DFT results

The Ti-S pair (Ti on Cu's site and S on Cu's site) in Cu (space group Fm-3m) (108-site supercell, 2.40 Å apart, on lattice sites 2.53 Å apart, sharing 4 host neighbours) was studied in RPBE on rescaled r²SCAN geometries (remark: the same calculation in r2SCAN missed its lab check on indium's pairs in Cu and Ag), where its E_b (positive if bound) equals 0.366 eV.